crystal	case	theory	remark	peak total electron-impact ionisation cross-section [Å²]	electron energy E$_{max}$ at peak ionization cross section [eV]
gaseous AlMe2(OMe)	name: methoxodimethylaluminium	binary-encounter-Bethe (BEB) theory on Hartree-Fock orbitals with an ωB97M-V threshold	not checked against measurements	13.1	74
gaseous Mo(NtBu)(OH)	name: (tert-butylimido)(hydroxo)molybdenum	binary-encounter-Bethe (BEB) theory on Hartree-Fock orbitals with an ωB97M-V threshold	not checked against measurements; Hartree-Fock's electronic state may differ from DFT's	18.9	78